Simulation summary

crystal; symmetry; case; functional; largest screened d-shell local moment in the paramagnetic phase [μ_B]; maximum instantaneous local moment of a d shell [μ_B]; quasiparticle mass enhancement
PdTe2; P-3m1; +1.5% shear strain between [0001] and [1-100]; PBEsol+DMFT; 0.032; 0.817; 1.018